Meep, on r2SCAN run on orthorhombic B16Co5 [Pmma, orthorhombic] finished: extinction ratio of the wire grid at 365 nm = 25.1 dB, wire-grid polarizer transmittance at 365 nm = 66 %
r2SCAN+rVV10 run on rhombohedral IrRhSe3 [R32, rhombohedral] finished: shear modulus of elasticity = 70 GPa, E = 181 GPa
strained cells' levels (r2SCAN, without spin-orbit coupling) run on tetragonal AlGaTe4Tl2 [I-42m, tetragonal], temperature: 600, bands: hse06, carriers: electrons, doping: 19 finished: conduction-band deformation potential = 3.9 eV
r2SCAN with the coupling to phonons run on tetragonal B12Li [I-42m, tetragonal], spin-orbit: if heavy finished: Sommerfeld coefficient γ (r2SCAN, SOC-corrected where applicable) = 23.78 mJ/(mol K²)
r2SCAN+U run on monoclinic V3O7 (trivanadium heptaoxide) [C2/c, monoclinic] finished: E_form = -2.35 eV atom⁻¹; vs expt.: formation enthalpy = -2327.9 kJ/mol (298 K)
DFT-r2SCAN run on rhombohedral FeZn3 [R-3m, rhombohedral] finished: shear modulus of elasticity = 57 GPa, E = 148 GPa
r2SCAN+rVV10, from the optical spectrum run on tetragonal Hg7Se2 [P-4m2, tetragonal] finished: Drude plasma frequency = 3.62 eV
r2SCAN+rVV10 run on monoclinic As2Sb5Ta10Te [Pm, monoclinic] finished: theoretical density = 12.33 g/cm³, decomposition energy (negative if stable) = 15 meV per atom, cohesive energy (E_coh) = 6.21 eV atom⁻¹, total DOS at the Fermi energy = 0.36 per eV per atom
r2SCAN+rVV10 run on rhombohedral CsNaSb2Sn2 [R3m, rhombohedral] finished: E_form = -0.38 eV atom⁻¹
DFT-r2SCAN run on rhombohedral GeMnSr8 [R3m, rhombohedral], wavelength: 555, thickness: 10 finished: a* (redness/greenness) = 0.00, CIE 1976 colour parameter b* = 9, C*ab = 9, α_sol (flat surface) = 46 %, visible light transmission (VLT) at 10 nm film thickness = 55 %, width of the spectral range with hyperbolic behavior = 0.00 eV
Boltzmann equation in PET-MAD, on a structure that the potential relaxed and DFT didn't run on trigonal KMg4Se6Y [P-3m1, trigonal], temperature: 300 finished: isotropic average of the lattice thermal conductivity κl at 300 K from MLP-based BTE calculations = 6.80 W/m-K, largest eigenvalue of the κl tensor at 300 K (MLIP + BTE) = 8.99 W/m-K, lattice contribution to the thermal conductivity at 300 K, minimized over direction (Boltzmann equation, ML interatomic potential) = 2.43 W/m-K, κL,max/κL,min at 300 K (MLIP, BTE) = 3.71, average isotopically pure lattice thermal conductivity at 300 K (BTE, machine-learning potential) = 7.22 W/m-K, mode-averaged relative phonon linewidth ⟨Γ/ω⟩ (MLFF + BTE, 300 K) = 1.00 %
r2SCAN+rVV10 run on cubic (SF3)(BF4) (trifluorosulfonium tetrafluoroborate) [P213, cubic] finished: theoretical density = 2.45 g/cm³, decomposition energy (negative if stable) = 19 meV per atom, cohesive energy (E_coh) = 4.06 eV atom⁻¹
DFT-r2SCAN run on monoclinic Al2O9SiTi2 [C2/c, monoclinic] finished: ε_elec from r2SCAN = 4.57
DFT-r2SCAN run on cubic HfLu3Pt4Sn4 [P-43m, cubic] finished: shear modulus of elasticity = 45 GPa, E = 120 GPa
r2SCAN with independent particles and HSE06's gap, at 589 nm run on orthorhombic InO4SiY [Pnma, orthorhombic] finished: birefringence Δn at 589 nm for a photon energy below the direct gap = 0.946, refractive index n at 589 nm (below the direct band gap) = 2.52
r2SCAN+rVV10 run on tetragonal Ge5Li4Ni5Ti4 [I-4, tetragonal] finished: calculated bandgap = 0.67 eV
r2SCAN+rVV10 run on tetragonal As2InNa [P-421m, tetragonal] finished: E_form = -0.35 eV atom⁻¹
DFT-HSE06 run on cubic CoS (cobaltous sulfide) [F-43m, cubic] finished: calculated minimum direct energy gap = 2.84 eV
DFT-r2SCAN run on orthorhombic BaC7 [Cmmm, orthorhombic] finished: E_form = -0.11 eV atom⁻¹
DFT-HSE06 run on SrLaAlO4 [I4mm] finished: magnetization M = 0.00 μB/atom
GW (G₀W₀@r2SCAN) run on MgAl2SiN4 [Pmn21] finished: calculated bandgap = 6.40 eV
DFT-r2SCAN run on tetragonal As2BrRb2Zn2 [I4/mmm, tetragonal], (105) face finished: workfunction = 3.92 eV
r2SCANh run on monoclinic YTiTaO6 (yttrium titanium tantalum oxide) [Cm, monoclinic] finished: calculated bandgap = 5.04 eV
DFT-r2SCAN run on CrTc2C2 [P63/mmc], (10-13) surface, no spin finished: surface energy = 3.37 J/m^2